Simulation summary

Q: What does hybrid DFT (HSE06) give for tetragonal Ta2CrIr (P4/mmm) (at 4 GPa)?
A: The lowest optical phonon at the zone centre (negative if imaginary) is 114.7 cm⁻¹.

Task: estimate the MACE-MPA-0 (machine-learned potential) result for tetragonal Sr2NbO4 (I4/mmm) (at 5 GPa).
Answer: lowest optical phonon at the zone centre (negative if imaginary) 83.38 cm⁻¹